First-principles data

r2SCAN+rVV10//rev-vdW-DF2 run on the reaction CF2C(O)CHC(CF3)O* → CF3C(O)CHC(CF)O* + F* on Al/Cu-terminated η2-CuAl(001) (axes b < c < a) (remark: not checked against measurements) finished: reaction energy (each species adsorbed separately) = -1.74 eV
rev-vdW-DF2 on r2SCAN+rVV10 geometries run on amorphous LaAlO3, reaction La-O + CH3OH → La-OCH3 + H-O of one molecule with one La-O bond, at one 2.68 Å bond picked as typical, with the attacked La bonded to 6 O, and the leaving O to 1 Al and 3 La at angles of 92°, 100° and 141° to the bond (remark: the same calculation in r2SCAN+rVV10 missed its lab check on reaction energies; a learned potential made the glass; other bonds change too; the search is unsure in glasses with a metal; the attacked bond doesn't fully break) finished: reaction energy (from the free gas and the empty glass, negative if favourable) = 1.73 eV
ωB97M-V//r2SCAN+rVV10 run on pristine CaO(100) surface, ligand transfer O* + CCl4 → O-CCl3* + Cl*, which hands Cl to a top Ca atom (originally bonded to 5 O), simulation cell with a 1.37 nm² cross-section parallel to the surface (remark: not checked against measurements) finished: reaction energy (from the separated reactants to the product) = -2.76 eV
r2SCAN+rVV10//rev-vdW-DF2 run on surface step SiHOC(CH3)(CHC(CH3)(O))* → SiOC(CH3)(CHC(CH3)(O))* + H* on the Rh(100) surface (remark: not checked against measurements) finished: reaction energy (each species adsorbed separately) = -0.42 eV
rev-vdW-DF2//r2SCAN+rVV10 run on otherwise clean GaAs(110) surface, reaction CH3* + H* → CH4(g) (recombinative desorption) at two bonded surface atoms (Ga-CH3 and N-H), cell cross-section 1.35 nm² parallel to the surface (remark: not checked against measurements) finished: reaction energy (to the separated products) = 0.75 eV, reaction energy (to the adsorbed products, before desorption) = 0.61 eV, desorption energy of the gaseous product = 0.15 eV
rev-vdW-DF2 run on decomposition of adsorbed HCO to adsorbed CO and adsorbed H on silicon-terminated HfSi(210) (indexed with b < c < a) (remark: not checked against measurements) finished: reaction energy (each species adsorbed separately) = 0.21 eV
RPBE//rev-vdW-DF2 run on surface reaction SiHF3* → SiHF2* + F* over ZrSi2(021), Si-terminated, axes c < a < b (remark: not checked against measurements) finished: reaction energy (each species adsorbed separately) = -0.35 eV
RPBE//rev-vdW-DF2 run on the reaction AlH(CH3)2Cl* → Al(CH3)2Cl* + H* on Al/Cu-terminated θ-CuAl2(101) (remark: this method puts whole depositions too far uphill; a bond is so stretched that an adsorbate may be little more than its pieces) finished: reaction energy (each species adsorbed separately) = -0.21 eV
r2SCAN+rVV10 run on amorphous La2Si2O7, reaction La-O + HBr → La-Br + H-O of one molecule with one La-O bond, at one 2.46 Å bond picked as typical, with the attacked La bonded to 6 O, and the leaving O to 1 Si and 2 La at angles of 120° and 132° to the bond (remark: this method missed its lab check on reaction energies; a learned potential made the glass; other bonds change too; the search is unsure in glasses with a metal; the molecule falls apart with no barrier; includes a lasting rearrangement of the glass) finished: reaction energy (from the free gas and the empty glass, negative if favourable) = 0.02 eV
rev-vdW-DF2 run on reaction NH2* + O* → NH* + OH* on Mo/Si-terminated tetragonal MoSi2(110) (remark: not checked against measurements) finished: reaction energy (each species adsorbed separately) = 0.15 eV
HSE06-D3(BJ)//r2SCAN+rVV10 with a ωB97M-V cluster correction run on dimerized Si0.5Ge0.5(100)-(2×1) with all dimer atoms singly capped by fluorine, etch step (*Ge)(*Si)SiF2 + H(g) → (*Ge)SiHF2 + *Si• (H• breaking the Si-Si back bond; once the site has reacted with 1 F2), at a site with one Si that starts bonded to F at 1.59, F at 1.59, Si at 2.34 and Ge at 2.38 Å, whose 2.34 Å bond breaks, 1.22 nm² cell (remark: not checked against measurements; one random arrangement of the alloy) finished: reaction energy (from the separated reactants to the product) = -1.35 eV
HSE06-D3(BJ)//r2SCAN+rVV10 run on α-cristobalite SiO2(101) surface with 4.9 single silanol groups/nm², reaction O-SiH2(NHtBu)* + O → O-SiH(NHtBu)* + OH (hydrogen abstraction by a radical; following O-H* + SiH2(NHtBu)2 → O-SiH2(NHtBu)* + tBuNH2; the grafted Si is bonded to one O of the surface), calculated in a cell of 1.63 square nanometers (remark: not checked against measurements) finished: reaction energy (from the separated reactants to the separated products) = -0.59 eV, reaction energy (from the separated reactants to the adsorbed products, before desorption) = -0.75 eV, desorption energy of the gaseous product = 0.16 eV
r2SCAN on r2SCAN+rVV10 geometries run on P-doped silica glass (PSG, atomic P/Si = 1/8, Si32P4O74 supercell), reaction P=O + HCl → P(Cl)-OH of one molecule with one P=O bond, at a 1.45 Å bond chosen as representative, where the P under attack has four O neighbors at 1.45, 1.57, 1.58 and 1.58 Å and the O of the double bond is bonded to 1 P (remark: the same calculation in r2SCAN+rVV10 missed its lab check on reaction energies; the glass is a bond-switching model) finished: reaction energy (from the free gas and the empty glass, negative if favourable) = 1.12 eV
optB88-vdW//rev-vdW-DF2 run on elementary step SiHOC(CH3)(CHC(CH3)(O))(ads) → acac(ads) + SiH(ads) on the Ru(10-11) surface, acac: acetylacetonate (remark: not checked against measurements) finished: reaction energy (each species adsorbed separately) = -0.72 eV
optB88-vdW//rev-vdW-DF2 run on SiH2Cl2* dissociation into SiHCl2* and H* on Si-terminated CoSi2(111) with 5.4 preadsorbed Co atoms per nm², 1.12 nm² of surface per periodic cell (remark: not checked against measurements; an adsorbed state may be short-lived; it may split as it lands) finished: reaction energy (each species adsorbed separately) = 0.04 eV
RPBE//r2SCAN+rVV10 run on pristine NiO(100) surface, etch step PF3(g) → F (on 1 Ni) + PF2 (on 1 O), which forms POF2, where the POF2 is held as an anion (PF3 breaking its P-F bond), simulation cell with a 1.38 nm² cross-section parallel to the surface (remark: not checked against measurements; no Hubbard U) finished: reaction energy (from the separated reactants to the product) = 0.76 eV
optB88-vdW//rev-vdW-DF2 run on the reaction cyclo[CCHCH(O)CHCH]* + O* → cyclo[CCCHCH(O)CH]* + OH* on Ir(100) (remark: not checked against measurements) finished: reaction energy (each species adsorbed separately) = -0.08 eV
HSE06-D3(BJ)//r2SCAN+rVV10 run on amorphous Al2O3 at zero adsorbate coverage, ligand transfer O* + NbCl5 → O-NbCl4* + Cl*, which hands Cl to a top Al atom (originally bonded to 3 O), simulation cell with a 1.11 nm² cross-section parallel to the surface (remark: not checked against measurements; a halogen has also taken the site of a surface O; one patch of a glass that a learned potential made) finished: reaction energy (from the separated reactants to the product, at the best site found) = -3.39 eV
r2SCAN+rVV10//rev-vdW-DF2 run on reaction Zr(C2H5)Cp2Cl* → Zr(C2H4)Cp2Cl* + H* on Al-terminated D023-ZrAl3(110) (remark: this method puts whole depositions too far uphill) finished: reaction energy (each species adsorbed separately) = -0.11 eV
RPBE//rev-vdW-DF2 run on *CH3I → *CH3 + *I over Pt(111) (remark: not checked against measurements) finished: reaction energy (each species adsorbed separately) = -1.01 eV
rev-vdW-DF2//r2SCAN+rVV10 run on adsorbate-free, TiO2-terminated (001) slab of tetragonal SrTiO3, etch step *OH + *OH → *O + H2O(g) (H2O forming from OH and a neighbouring OH; once the site has reacted with 2 HCl), simulation cell with a 1.21 nm² cross-section parallel to the surface (remark: not checked against measurements; other bonds change too; the initial surface may have a lower form) finished: reaction energy (to the separated products, at the best site found) = 1.27 eV
rev-vdW-DF2 run on reaction Ni(Cp)* + H* → Ni* + CpH* on Al-terminated Ni2Al3(10-11) (remark: this method puts whole depositions too far uphill) finished: reaction energy (each species adsorbed separately) = 0.84 eV
optB88-vdW//rev-vdW-DF2 run on CH3C(CH3)CH3* → CH3C(CH2)CH3* + H* on N-precovered, Si-terminated tetragonal WSi2(112) (7.2 N/nm²), 1.24 nm² of surface per periodic cell (remark: not checked against measurements; the surface itself rearranges) finished: reaction energy (each species adsorbed separately) = 0.23 eV
rev-vdW-DF2 run on Al(CH3)Cl2* dissociation into AlCl2* and CH3* on the Al/Ru-terminated RuAl(110) surface (remark: this method puts whole depositions too far uphill) finished: reaction energy (each species adsorbed separately) = 0.05 eV
r2SCAN+rVV10 run on Ti(0001) with its terrace covered by 3.4 Cl per nm², etch step *TiCl2 + *Cl → TiCl3(g) (the Ti is an adatom, and takes Cl from the terrace), simulation cell with a 1.19 nm² cross-section parallel to the surface (remark: not checked against measurements; r2SCAN+rVV10's magnetism here may be an artefact) finished: reaction energy (to the adsorbed products, before desorption) = 0.39 eV, reaction energy (to the adsorbed product in its lowest form found) = 0.30 eV
rev-vdW-DF2 run on reaction Hf(N(CH3)2)2CpN* → Hf(N(CH3)2)CpN* + N(CH3)2* on Hf/N-terminated HfN(100) (remark: this method puts whole depositions too far uphill) finished: reaction energy (each species adsorbed separately) = -0.21 eV
r2SCAN+rVV10 run on a-GeSe2, reaction Se-Se + CH3OH → Se-OCH3 + H-Se of one molecule with one Se-Se bond, at one typical 2.34 Å bond, attacked Se bonded to 1 Se and 1 Ge, leaving Se bonded to 1 Se and 1 Ge at 98° to the bond (remark: this method missed its lab check on reaction energies; a learned potential made the glass; counted from a lower form of the glass) finished: reaction energy (from the free gas and the empty glass, negative if favourable) = 1.00 eV
r2SCAN on r2SCAN+rVV10 geometries run on amorphous SiOₓ with x = 1.75 (modelled as Si40O70), reaction Si-Si + NH3 → Si-NH2 + H-Si of one molecule with one Si-Si bond, at one 2.3 Å bond picked for a low product, with the attacked Si bonded to 3 O and 1 Si, and the leaving Si to 3 O and 1 Si at angles of 110°, 110° and 111° to the bond (remark: the same calculation in r2SCAN+rVV10 missed its lab check on reaction energies; the glass is a bond-switching model) finished: reaction energy (from the free gas and the empty glass, negative if favourable) = -0.71 eV
RPBE//rev-vdW-DF2 run on Ta(CH3)(NH)Cl* → Ta(CH3)Cl* + NH* on the N-terminated ε-TaN(10-11) surface (remark: this method puts whole depositions too far uphill) finished: reaction energy (each species adsorbed separately) = 0.44 eV
r2SCAN+rVV10//rev-vdW-DF2 run on CH3CCHC* → CH2CCHC* + H* on the Sc/Si-terminated ScSi(010) surface (lattice constants c < a < b) (remark: not checked against measurements) finished: reaction energy (each species adsorbed separately) = 0.50 eV
RPBE//r2SCAN+rVV10 run on LaF3(0001), ligand transfer F* + AlCl(CH3)2 → Cl* + AlF(CH3)2, which hands Cl to a top La atom (originally bonded to 9 F; already with 1 Cl in place of as many F), 1.33 nm² cell (remark: not checked against measurements; other bonds change too; the ligand ends on another atom) finished: reaction energy (from the most strongly bound state found to the separated products) = 0.73 eV
ωB97M-V//r2SCAN+rVV10 run on pristine InAs(110) surface, etch step (*As)(*AsCl)(*Cl)2InCl → the surface without it + InCl3(g) (InCl3 leaving; once the site has reacted with 3 Cl2), simulation cell with a 1.57 nm² cross-section parallel to the surface (remark: not checked against measurements) finished: reaction energy (to the separated products) = 1.48 eV